Computed values

With transition-state theory on rev-vdW-DF2//r2SCAN+rVV10, we obtain for the reaction O-H* + MoO2Cl2 → O-MoO2Cl* + HCl at a full inhibitor layer of bis(dimethylamino)dimethylsilane (bound by SiMe2(NMe2)2 + H* → SiC4H12N* + C2H7N; 1.8 per nm²) on a-Al2O3 (7.2 OH/nm²) (10 Pa gas pressure, 1.11 nm² cell) (remark: not checked against measurements; one patch of a glass that a learned potential made; the slab has a lower form; with estimated vibrations) a Arrhenius activation energy of the reaction from the adsorbed state (400 °C) of 1.06 eV, a log10 of the rate constant of the reaction from the adsorbed state in s⁻¹ (400 °C) of 5.3, a log10 of the reverse rate constant in s⁻¹ (400 °C) of 8.7 and a log10 of the reaction probability per collision (400 °C) of -3.6. With HSE06 on r2SCAN geometries, we obtain for a Ga atom (bonded to 4 O; 3.75 Å from the defect) at interstitial H (charge +1; as a hydroxyl; nearest metals Zn at 2.4 Å, In at 2.5 Å, Zn at 2.6 Å, Ga at 3.3 Å and Ga at 3.7 Å) in low-density non-crystalline InGaZnO4 (mass density 4.75 g/cm³) (remark: such values missed their lab check; a learned potential made the glass) a quadrupole coupling C_Q of ⁷¹Ga of 13.7 MHz.